At the DFT-PBEsol level, Zr7Ta8ReC16 in P-1 shows a mean atomic volume of 11.6 Å³ per atom.